First-principles data

intermetallic LaNiRhGa2(1 1 2) surface (space group P4/nmm); RPBE (remark: on (112), next to La and Rh); dissociative chemisorption energy of CH4 with fragments on neighbouring sites at the RPBE level 0.54 eV
intermetallic CoGa3(0 1 0) surface (space group Cmmm); RPBE (remark: on (010), nearest to Ga); dissociative chemisorption energy of CH4 with fragments on neighbouring sites at the RPBE level 0.69 eV